Within DD-RSH-CAM, C on O's site in tetragonal PbTiO3 (P4mm) (on the 2c site with 2 Ti neighbours at a mean 1.97 Å) is found to have a distance from the C atom to its nearest neighbour, O (charge +4) of 1.26 Å, a displacement of the C atom from the lattice site (charge +4) of 0.83 Å, a distance from the C atom to its nearest neighbour, Ti (charge -2) of 1.98 Å and a displacement of the C atom from the lattice site (charge -2) of 0.16 Å.

Within HSE06, the C_O defect in cubic scandium(III) oxide (remark: this charge state isn't settled) is found to have a distance from the C atom to its nearest neighbour, O (charge +4) of 1.30 Å, a displacement of the C atom from the lattice site (charge +4) of 2.04 Å, a distance from the C atom to its nearest neighbour, O (charge +3) of 1.40 Å, a displacement of the C atom from the lattice site (charge +3) of 1.96 Å, a distance from the C atom to its nearest neighbour, O (charge +2) of 1.34 Å and a displacement of the C atom from the lattice site (charge +2) of 0.94 Å.

Within DD-RSH-CAM, C on Al's site in α-Al2O3 (R-3c) (remark: this charge state isn't settled) is found to have a distance from the C atom to its nearest neighbour, O (charge +1) of 1.28 Å, a displacement of the C atom from the lattice site (charge +1) of 0.86 Å, a distance from the C atom to its nearest neighbour, O (charge 0) of 1.39 Å, a displacement of the C atom from the lattice site (charge 0) of 0.65 Å, a distance from the C atom to its nearest neighbour, O (charge -2) of 1.16 Å and a displacement of the C atom from the lattice site (charge -2) of 1.72 Å.

Within r²SCAN+rVV10, interstitial C in α-SnO (P4/nmm) (remark: this charge state isn't settled) is found to have a distance from the C atom to its nearest neighbour, O (charge +2) of 1.29 Å.